Calculated properties

r2SCAN gives Sr3BiS4 (1 0 0) in I4/mmm, no. 139 (12.0 Å thick film) a mean nearest-neighbour (NN) spacing of 2.914 Å, a slab thickness between the outermost nuclei of 9.483 Å and a shortest interatomic contact of 2.651 Å.

PBEsol gives a (001)-cut slab of IrPt (~8 Å thick, outermost Ir replaced by Co) an average DOS within approximately ±0.2 eV of the Fermi level of 1.770 states/eV per atom, a spin polarization near EF of -30.49 % and a maximum atom-resolved spin moment of 1.890 μ_B.

HISS gives the (100) surface of LaPdCuSn2 in P4/nmm (6.7 Å film) a calculated band gap Eg of 0.00 eV.

r2SCAN predicts that Fe-site vanadium in L12 FePd3 (substituted fraction x = 1/8) has an average DOS within approximately ±0.4 eV of the Fermi level of 0.713 states/eV per atom, a spin polarization near EF of -28.03 % and a maximum atom-resolved spin moment of 3.624 μ_B.

rVV10 predicts that Mo-site Bi (site 2 of 2) in TaMo3Se8 in Imm2, no. 44 (substituted fraction x = 1/6) has a ΔE_sub of 4.21 eV.

MACE-MPA-0 (machine-learned potential) predicts that a neutral Nb vacancy in LiAg2NbSe4 in P-42m (32-atom cell, from the pure elements) has an E_form of 5.29 eV.

HSE06+D3(BJ) predicts that a sheet of In2Te5(II) in C2/c (3 layers) has an ionization potential of 5.40 eV.

BEEF-vdW gives a neutral Ga antisite on the In site (site 1 of 2) in In2GaAsSb2 in P-4m2, no. 115 (24 atoms/cell) a calculated energy gap between occupied and unoccupied states of 0.000 eV.

rVV10 gives a sheet of MgI2 in R-3m (3 layers) an ionization potential of 6.46 eV.

PET-OMat-S (machine-learned potential) predicts that a neutral In vacancy (site 5 of 7) in In7P3AsSb3 in Cm, no. 8 (42-atom cell, μi = μi(pure element)) has an E_form of 1.56 eV.

PET-OMAD-S (machine-learned potential) gives a neutral Hf vacancy in HfTi5C3 in C2/m, no. 12 (36-atom cell, μi = μi(pure element)) an E_form of 4.71 eV.

HSE06 gives Hg substituting for Al in MgAg6Al in P4/mmm (1 in 4) an average DOS within approximately ±0.4 eV of the Fermi level of 0.249 states/eV per atom.

MACE-MPA-0 (machine-learned potential) gives La5YNi4Au4 in P-1, no. 2 a VRH shear modulus G of 18.99 GPa, a VRH Young's modulus of 51.73 GPa, an ω_max(Γ) of the simulation cell of 184.9 cm⁻¹, a mixing energy relative to La3Ni2Au2 and Y3Ni2Au2 in the C2/m structure of 7.446 meV atom⁻¹, a Poisson's ratio (Voigt–Reuss–Hill average) of 0.362 and a polycrystalline longitudinal sound velocity of 3.134 km/s.

MACE-MPA-0 (machine-learned potential) gives Fe3Ga2 in R-3m, no. 166 a formation energy from the elements of -0.12 eV atom⁻¹.

HSE06 gives the (11-20) surface of In3GaTe4 in R-3m (8.6 Å film) a calculated band gap Eg of 0.00 eV.

PBEsol predicts that Mo-site Pb in MoNi5 in F-43m, no. 216 (substituted fraction x = 1/4) has an average DOS within approximately ±0.4 eV of the Fermi level of 1.139 states/eV per atom.